{"formula": "Sc5InN6", "sg": "#65", "xc": "DFT (r2SCAN)", "a [Å]": 4.538, "lattice parameter b [Å]": 13.62, "lattice constant c [Å]": 4.537}
{"formula": "ZrRuN2", "sg": "#166", "case": "(11-20) face, 9.9-Å-thick slab", "xc": "DFT (PBE)", "E_vac − E_F [eV]": 4.01}
{"formula": "ZrTiN2", "sg": "#166", "xc": "DFT (PBE)", "average DOS within approximately ±0.2 eV of the Fermi level [states/eV per atom]": 0.407, "average Fermi velocity [10⁵ m/s]": 6.652}
{"formula": "CeFeNiSi", "sg": "#63", "case": "(001) face, 8.0-Å-thick slab", "xc": "DFT (PBE)", "remark": "doubtful", "surface energy [J/m2]": 1.65}